First-principles data

We ran DD-PBE0 on HSE06 geometries on the H_i-Ti_Hf complex in HfO2 in Pca21 (charge -3, spin 1, about C1 symmetry, nucleus: Hf with 7 O at 2.06 to 2.23 Å, 3.37 Å from the atom with the most spin) (remark: hardly checked against measurements for such a metal; the electron may be partly the host's own; the isotropic part lacks core polarization) and found that its Hf-177 isotropic HFCC is 3.19 MHz and its axial part (A∥ − A_iso)/2 of the ¹⁷⁷Hf hyperfine tensor is 0.12 MHz.
We ran PBEsol on HSE06 geometries on the Al_Zr-Al_Zr complex in ordered Hf0.5Zr0.5O2 in Pc (polar orthorhombic phase, Hf and Zr in alternate (001) planes, charge -1, spin 1/2, about C1 symmetry, nucleus: Hf with 7 O at 2.03 to 2.32 Å, 2.21 Å from the atom with the most spin) (remark: this charge is never the stable one; the isotropic part lacks core polarization) and found that its Hf-177 isotropic HFCC is -9.47 MHz and its axial part (A∥ − A_iso)/2 of the ¹⁷⁷Hf hyperfine tensor is -0.25 MHz.